Formula & Symmetry & System & Method & Surface energy [J/m2] & expt. \\
\hline
WBe2 & I4/mmm & (101) surface & r²SCAN & 2.39 & - \\
MgBe25Te26 & P3 & (21-30) surface & r²SCAN & 0.38 & - \\
(20$\bar{2}$1)-oriented hcp Al surface & - & - & r²SCAN & 0.93 & Al (fcc, Fm-3m): mean surface energy 1.1 J/m² \\
(11$\bar{2}$0)-oriented CaMg$_{3}$Cu$_{20}$CdZn$_{15}$ surface & R3m, #160 & - & r²SCAN & 1.05 & - \\